r2SCAN+rVV10 gives AgInGa2Br8 (P-3) a formation energy per atom of -0.83 eV/atom.

r2SCAN+rVV10 shifted to the HSE06 gap gives Ba3P2O2S6 (P-3m1) a direct-transition absorption onset at α = 1 × 10⁴ cm⁻¹ of 3.70 eV, a theoretical energy difference ΔE (absorption onset minus band gap) of 0.64 eV, a direct-transition absorption onset at α = 10 × 10⁴ cm⁻¹ of 4.85 eV, an α at 589 nm (direct transitions only) of 0.00 per μm and a η_max of an ideal 0.5 μm thick solar cell (direct transitions only) of 0.5 %.